First-principles data

Compound; System; Method; Remark; Result
gaseous Y(NH2)(NMe2)2; name: amidobis(dimethylamido)yttrium; binary-encounter-Bethe (BEB) theory on G0W0 levels//ωB97X-D3(BJ); not checked against measurements; "peak total electron-impact ionization cross section 26.2 Å²; electron energy at the peak of the ionization cross section 72 eV"
gaseous BeMe; name: methylberyllium; binary-encounter-Bethe (BEB) theory on G0W0 levels//ωB97X-D3(BJ); this method missed its lab check; peak total electron-impact ionization cross section 5.72 Å²
gaseous GeCl2(NHMe2); name: dichloro(dimethylamine)germanium; binary-encounter-Bethe (BEB) theory on G0W0 levels//ωB97X-D3(BJ); this method missed its lab check; peak total electron-impact ionization cross section 19.6 Å²
gaseous TiCl3(Me-amd); name: trichloro(N,N'-dimethylacetamidinato)titanium; binary-encounter-Bethe (BEB) theory on Hartree-Fock orbitals with an ωB97M-V threshold; not checked against measurements; "peak total electron-impact ionization cross section 25.2 Å²; electron energy at the peak of the ionization cross section 76 eV"
gaseous PCl2(OSiMe3); name: dichloro(trimethylsiloxy)phosphine; binary-encounter-Bethe (BEB) theory on Hartree-Fock orbitals with an ωB97M-V threshold; this method missed its lab check; peak total electron-impact ionization cross section 21.4 Å²
gaseous SiMe3(OCH2CF3); name: trimethyl(2,2,2-trifluoroethoxy)silane; binary-encounter-Bethe (BEB) theory on Hartree-Fock orbitals with an ωB97M-V threshold; this method missed its lab check; peak total electron-impact ionization cross section 18.6 Å²
gaseous ZnMe2(PH3); name: dimethyl(phosphine)zinc; binary-encounter-Bethe (BEB) theory on Hartree-Fock orbitals with an ωB97M-V threshold; this method missed its lab check; peak total electron-impact ionization cross section 13.9 Å²
gaseous AlH2(PH3); name: dihydrido(phosphine)aluminium; binary-encounter-Bethe (BEB) theory on Hartree-Fock orbitals with an ωB97M-V threshold; this method missed its lab check; peak total electron-impact ionization cross section 9.52 Å²
gaseous AlCl2(OSiH3); name: dichloro(siloxo)aluminium; binary-encounter-Bethe (BEB) theory on Hartree-Fock orbitals with an ωB97M-V threshold; this method missed its lab check; peak total electron-impact ionization cross section 13.4 Å²
gaseous AlMe2(NMe2); name: (dimethylamido)dimethylaluminium; binary-encounter-Bethe (BEB) theory on Hartree-Fock orbitals with an ωB97M-V threshold; this method missed its lab check; peak total electron-impact ionization cross section 16.9 Å²